Computed values

With DFT-PBEsol, we obtain for the (110) surface of FeCuO in P4/nmm (8.0 Å film) (remark: not the ground state) a calculated bandgap energy of 0.00 eV.

Calculations on the neutral point defect V_Co in Co3YLa7 in P3 (33-atom cell, from the pure elements) with mBEEF (remark: doubtful: it includes the strain energy of another functional's geometry) yield a defect formation enthalpy ΔH_f of 0.02 eV.

With hybrid DFT (HSE06), we obtain for the neutral point defect V_In (site 2 of 2) in GaIn3Zr12 in P4/mmm (32-atom cell) a density of states within about 0.4 eV of the Fermi energy of 0.768 states/eV per atom.

Calculations on GaPd4Ba2Sb3 in P-4m2 with DFT (r2SCAN) yield a unit-cell parameter a of 4.706 Å and a c of 10.72 Å.

With r2SCAN+rVV10, we obtain for the point defect Ta_Pb in tetragonal TiPbO3 in P4mm (1 in 8) (remark: doubtful: the cell isn't fully relaxed) a total magnetization of the cell of 1 Bohr magnetons and a largest local spin magnetic moment μ_spin of 0.108 Bohr magnetons.

With PET-MAD-S 1.6 (machine-learned potential), we obtain for SnPtMg4 in R-3m a bulk elastic modulus of 55 GPa.

Calculations on the point defect Cl_Te (site 1 of 4) in PdPt5Te12 in C2/m (1 in 24) with HSE06+D3(BJ) yield a density of states within about 0.4 eV of the Fermi energy of 0.288 states/eV per atom.

Calculations on the (11-20) face of ZnTi4GeC2 in P-6m2 (4.6 Å film) with DFT (r2SCAN) yield a surface energy of 2.35 J/m2.

Calculations on Ga2InP3 in C2 with evGW0@r2SCAN (remark: doubtful: the k-mesh, or the interpolation on it, may be too coarse) yield a calculated largest spacing between adjacent energy levels near the Fermi level of 1.953 eV and a calculated occupied-unoccupied gap of 1.953 eV.

Calculations on the neutral point defect V_Al (next to 7 Mo and 5 Nb) in Al2Pt2Mo7Nb5 in Pm (32-atom cell, from the pure elements) with DFT (r2SCAN) yield a defect formation enthalpy ΔH_f of 4.26 eV.

Calculations on the (001) face of NbTa4 in I4/m (6.6 Å film) with DFT-PBEsol yield a density of states within about 0.2 eV of the Fermi energy of 1.476 states/eV per atom.

Calculations on Cd substituting for Sn in ilmenite-type ZnSnO3 in R-3 (1 in 8) with DFT-PBEsol yield a total magnetization of the cell of 2 Bohr magnetons and a largest local spin magnetic moment μ_spin of 0.203 Bohr magnetons.

With DFT (r2SCAN), we obtain for Li4Nb4SO7 in Cm an electron effective mass of 2.22 m₀.

Calculations on Ir2Ti2Lu in Fmmm with hybrid DFT (HSE06) yield a density of states within about 0.4 eV of the Fermi energy of 0.659 states/eV per atom.

With DFT (r2SCAN), we obtain for the (110) surface of Sc5Al3 in P4/mmm (4.4 Å film) a calculated bandgap energy of 0.00 eV.

Calculations on SrMg3La2 in P4/mmm with hybrid DFT (HSE06) yield a calculated bandgap energy of 0.00 eV.

With DFT (r2SCAN), we obtain for AlAg3Ba4 in Pmm2 a density of states within about 0.4 eV of the Fermi energy of 0.808 states/eV per atom.

Calculations on the point defect O_F in cubic CaF2 (3.12% O) with DFT (r2SCAN) yield a unit-cell parameter a of 5.445 Å, a mean distance between the dopant and its 4 nearest neighbours of 2.382 Å and a ΔV/V (per-atom volumes) of 0.313 %.

With DFT (LDA), we obtain for the point defect Bi_Ge in pyrite-type GeN2 (1 in 8) (remark: doubtful: it includes the strain energy of another functional's geometry) a ΔE_sub of 4.95 eV.

With optB86b-vdW, we obtain for the (10-10) face of Al6MnSi2 in P-62m (11.8 Å film) a workfunction of 3.88 eV.

With r2SCAN+SOC, we obtain for the (100) face of MoNb3Ta in P-1 (10.3 Å film) a workfunction of 3.78 eV.

Calculations on the (11-20) surface of LaHg2 in P6/mmm (7.5 Å film) with DFT (r2SCAN) yield a mean nearest-neighbour distance of 3.098 Å, a height difference between the highest and lowest nuclei in the film of 5.429 Å and a min. internuclear distance of 2.952 Å.

Calculations on Ta3B4 in Immm with DFT (r2SCAN) yield a density of states within about 0.4 eV of the Fermi energy of 0.256 states/eV per atom.

Calculations on the (100) face of Co2SrPAs in I4mm (7.6 Å film) with DFT (r2SCAN) yield a density of states within about 0.2 eV of the Fermi energy of 0.459 states/eV per atom and a largest local spin magnetic moment μ_spin of 0.809 Bohr magnetons.

With DFT (r2SCAN), we obtain for the neutral point defect V_S (next to 2 As) in a sheet of AsS2 (30-atom cell) a calculated largest spacing between adjacent energy levels near the Fermi level of 1.856 eV and a calculated occupied-unoccupied gap of 1.856 eV.

With DFT-PBEsol, we obtain for a slab model of the (001) surface of Pd2Ti (about 9 Å thick, with Co for the outermost Pd) a density of states within about 0.2 eV of the Fermi energy of 0.833 states/eV per atom, a spin polarization around the Fermi energy of -15.36 % and a largest local spin magnetic moment μ_spin of 0.978 Bohr magnetons.

With r2SCAN+SOC, we obtain for the (010) surface of Ba2Pt2In in C2/c (9.3 Å film) a density of states within about 0.2 eV of the Fermi energy of 0.511 states/eV per atom.

Calculations on SnPb2SSe2 in P-3m1 with MACE-MPA-0 (machine-learned potential) yield a ΔE_f of -0.52 eV per atom.

With DFT-PBEsol, we obtain for the point defect Al_In (site 1 of 2) in GaInAs2 in Pmm2 (1 in 6) a ΔE_sub of -0.52 eV.

With PET-OMat-S (machine-learned potential), we obtain for Bi2YLa in R-3m (remark: without LO-TO splitting) a highest-frequency Γ mode without LO–TO splitting of 149 1/cm.

Calculations on Mg4In5Ga in P-1 with r2SCAN+D3(BJ) yield a density of states within about 0.4 eV of the Fermi energy of 0.365 states/eV per atom.

Calculations on Mo2TiSi3Ge3 in C2 with DFT (LDA) yield a calculated bandgap energy of 0.00 eV.